DFT results

- MAX-phase Ti2GeC, r²SCAN geometry: r2SCAN + Boltzmann transport with a constant mean free path (remark: not checked against measurements) transverse ordinary magnetoresistance Δρ/ρ0 (three-axis mean, B × mean free path = 100 T·nm) 0.81 %, transverse ordinary magnetoresistance Δρ/ρ0 (three-axis mean, B × mean free path = 1000 T·nm) 22 %, three-axis-averaged longitudinal orbital magnetoresistance at Bλ = 100 T·nm 0.25 %, three-axis-averaged longitudinal orbital magnetoresistance at Bλ = 1000 T·nm 6.2 %
- near-interfacial V_O in an amorphous Al2O3/InGaZn4O7 bilayer, both layers amorphous, z = 3.0 Å into a-Al2O3 (z = 0 at interface 1), bonding neighbors: 3 Al, EF = 0 at the a-InGaZn4O7 VBM, O2 molecules as chemical potential reference: HISS (remark: one site in one model; the defect moves or rebonds away from this site; not converged with the cell's size; a lower structure may be missing; not checked against measurements) E_f (q = +2) -1.61 eV
- non-crystalline InGaZnO4, O atom (bonded to 1 In, 1 Ga and 1 Zn; 2.93 Å from the defect) at interstitial H (charge -1; as H on metal; nearest metals In at 1.8 Å, Zn at 2.0 Å, Ga at 2.9 Å, Ga at 3.0 Å and Ga at 3.2 Å): HSE06 on r2SCAN geometries (remark: such values missed their lab check; a learned potential made the glass; usually not the lowest form at this charge; includes a lasting rearrangement of the glass) ¹⁷O quadrupolar coupling constant C_Q 5.41 MHz
- aqueous-phase Si–N bond cleavage by H2O, aided by ethylenediamine, in the SiN_x model cluster Si(OH)3-NHSiH3, 1 M etchant, 3 more waters treated explicitly, associative channel: B3LYP-D4/C-PCM (remark: this method missed its lab check; ωB97M-V's Si-N barriers are far below those from measured etch rates) Gibbs free energy increase at 25 °C between the two points that define the ωB97M-V barrier 66.2 kJ mol⁻¹
- gas-phase dissociation Se(OH)(OMe) → Se(OH) + OCH3: r2SCAN-D4//ωB97X-D3(BJ) (remark: not checked against measurements) energy required to break the bond at T = 0 K 2.26 eV
- stack of Al2O3 on In-terminated InAs(001), interface 2, the lower cation-terminated (001) face of InAs against Al2O3: TASK (remark: one small model of the interface; the same calculation in HSE06 missed its lab check) valence band offset, E_VBM(InAs) − E_VBM(a-Al2O3) 1.36 eV, conduction band edge offset between InAs and amorphous Al2O3 (positive when the InAs edge is lower) 4.18 eV
- amorphous In-Ga-Zn oxide (In:Ga:Zn = 1:3:6), Zn atom (bonded to 5 O; 3.84 Å from the defect) at an O vacancy (charge 0; the missing O was bonded to 4 Zn; nearest metals Zn at 1.6 Å, Zn at 1.7 Å, Zn at 1.8 Å, Zn at 1.9 Å and Zn at 2.7 Å): HSE06 on r2SCAN geometries (remark: such values missed their lab check; a learned potential made the glass) C_Q (e²qQ/h) of ⁶⁷Zn -23.6 MHz
- initially bare Si(100), with buckled dimers (p(2×2)), after adsorbing 3.4 HBr per nm², removal of one surface atom as SiBr2(g), 1.18 nm² cell: RPBE//r2SCAN+rVV10 (remark: not checked against measurements; an upper bound) minimum removal energy over the sites sampled, any ligands coming from the surface 4.72 eV
- SiO2 (amorphous, densified), one Kr atom, lowest-energy interstitial site of one cell, centre 2.95 Å from the nearest pristine host atom, shortest contact with the host Kr···O 3.03 Å, static configuration: r2SCAN+rVV10 (remark: the glass is a bond-switching model) Kr Bader charge 0.02 e, maximum atomic displacement of the glass 0.10 Å, host strain energy 0.04 eV
- monoclinic hafnium oxide [P2_1/c, No. 14], migration of the Zr interstitial, path: the lowest for long-range travel along one line, charge +2: r²SCAN (remark: a rival form or path lies close; not checked against measurements) pressure derivative of the migration barrier, dE_m/dP 10.8 Å^3, strain derivative of the migration barrier for biaxial strain in the (001) plane (tensile positive) -83 meV/%, dE_m/dε (uniaxial stress ∥ [100], tensile ε > 0) -26 meV/%
- Pca2₁ ZrO2 with Gd on 6.25% and Nb on 6.25% of the cation sites, fully relaxed, single Zr28Gd2Nb2O64 SQS: GGA-PBEsol (remark: not checked against measurements) VRH bulk modulus 199 GPa, shear modulus G (VRH) 99 GPa
- Ni(CH3CH(CH3)NCHCNCH(CH3)CH3) adsorbed on Si-terminated NiSi2(111): rev-vdW-DF2 Bader net charge Q_ads -1.24 e, ΔΦ_ads at an area of 1.54 nm² per adsorbate -0.89 eV, highest harmonic wavenumber of the adsorbate 3029 1/cm
- alumina, recoiling Al atom, corundum structure, PKA coordinated by 6 O, 190-atom supercell, T = 0 K, recoil direction about 3° from [11-20] and 29° from the direction to a bonded neighbor, impact parameter 0.2 Å with the Al atom 4.8 Å ahead, single trajectory at a PKA energy of 42.8 eV: HSE06 on r2SCAN geometries (remark: not checked against measurements) maximum potential energy along the trajectory relative to the perfect crystal 27.33 eV
- first transition state in the aqueous cleavage of the Si-O bond of Si(OH)3-OHf(OH)3 (a cluster model of a silicate of Hf) by H3PO4, 3 further explicit waters, etchant at 1 mol/L, associative path; at this point: Si-O forms and H transfer: ωB97M-V/SMD//B3LYP-D4 Si-O WBO (bond to leaving group) 0.63, charge of the central Si in Knizia's intrinsic atomic orbital scheme 1.86 e, IAO charge on the leaving O -0.91 e, Si-O Wiberg bond order (forming bond) 0.47
- cadmium telluride [F-43m, No. 216], 30° Shockley partial, 1/6⟨112⟩(111) slip system, line along ⟨110⟩, most stable core structure found, dipole array with a core–core distance of 22 Å: dielectric-dependent r2SCAN hybrid on r2SCAN geometries (remark: not checked against measurements) average line energy of the Cd- and Te-terminated dislocation cores, sum of core, elastic strain and fault terms 0.211 eV/Å
- dissociative electron capture by Ru(NH2) in the gas phase to form Ru⁻ and NH2: B2GP-PLYP-D3(BJ)//ωB97X-D3(BJ) (remark: not checked against measurements; an atom's spin-orbit lowering may be too small) reaction threshold energy from thermochemistry at 0 K 1.78 eV
- polar orthorhombic (Pca21) Hf0.5Zr0.5O2 with Si on 6.25% of the cation sites, zero stress, single Hf15Zr15Si2O64 SQS, single domain, axis 1 ∥ long axis, axis 3 ∥ P (fluorite reference): DFT-LDA (remark: not checked against measurements) elastic constant C44 69 GPa, elastic constant C55 37 GPa, elastic constant C66 99 GPa
- Hf0.5Zr0.5O2:Ca (Pca2₁, 3.12% cation-site substitution, 1.56% of O sites vacant for charge balance), fully relaxed, single Zr16Hf15CaO63 SQS: DFT-LDA (remark: not checked against measurements) VRH bulk modulus 227 GPa, shear modulus G (VRH) 107 GPa
- bare TiN(100) against amorphous SiO2 terminated by 4.1 OH per nm², initial uptake of (cyclopentadienyl)tris(dimethylamido)hafnium with no inhibitor, gas-phase precursor at a pressure of 10 Pa: transition-state theory on r2SCAN+rVV10 (no better than guessing on published processes) (remark: this method missed its lab check on sticking probabilities; first steps on ideal surfaces, not a film's selectivity; one patch of a glass that a learned potential made; the limits are for a further step that takes 1 s or no time; the slab has a lower form; this approach missed its lab check on selectivity; uptake on TiN(100) may be too high) lower bound on log₁₀(r_TiN(100)/r_SiO2) at 250 °C -1.7, lower bound on log₁₀(r_TiN(100)/r_SiO2) at 350 °C -5.2, upper limit of the base-10 logarithm of the uptake rate on TiN(100) relative to SiO2 at 250 °C 0.0, upper limit of the base-10 logarithm of the uptake rate on TiN(100) relative to SiO2 at 350 °C -1.4
- the gas-phase dissociative electron attachment e⁻ + Hf(MeCp)(NMe2)3 → Hf(MeCp)(NMe2)2 + NMe2⁻: ωB97M-V//ωB97X-D3(BJ) (remark: not checked against measurements) reaction threshold energy from thermochemistry at 0 K 3.46 eV
- gas-phase dissociative ionization e⁻ + CuCp(CO) → Cu(CO)⁺ + Cp + 2 e⁻: ωB97M-V//ωB97X-D3(BJ) (remark: not checked against measurements) reaction threshold energy from thermochemistry at 0 K 10.25 eV
- Ni13In9 [C2/m, No. 12], structure optimized with r2SCAN, axes chosen so that a > c > b: PBEsol + Boltzmann transport with a constant mean free path (remark: not checked against measurements) transverse ordinary magnetoresistance Δρ/ρ0 (three-axis mean, B × mean free path = 100 T·nm) 4.3 %, transverse ordinary magnetoresistance Δρ/ρ0 (three-axis mean, B × mean free path = 1000 T·nm) 81 %, three-axis-averaged longitudinal orbital magnetoresistance at Bλ = 100 T·nm 2.4 %, three-axis-averaged longitudinal orbital magnetoresistance at Bλ = 1000 T·nm 34 %
- upward diffusion of subsurface carbon at the Co/Si-terminated (110) facet of CoSi2, C areal density 1.2 nm⁻², from the energetically preferred site 2.15–4.3 Å below the surface to that in the top 2.15 Å: rev-vdW-DF2 + harmonic transition-state theory (remark: not checked against measurements; metastable, as a structure with a displaced host atom lies lower; a lower route may have been missed; a lower minimum on the inner side makes the barrier from there higher) decimal logarithm of the rate constant k in reciprocal seconds at 200 °C 7.8, decimal logarithm of the rate constant k in reciprocal seconds at 300 °C 8.7, decimal logarithm of the rate constant k in reciprocal seconds at 400 °C 9.4
- wurtzite GaN co-doped with Mg (16.7% of cation sites) and Si (16.7% of cation sites), (0001) film, εxx = εyy = 0%, single SQS cell (Ga32Mg8Si8N48): r²SCAN (remark: not checked against measurements) a-axis lattice parameter 3.171 Å, c-axis lattice constant 5.134 Å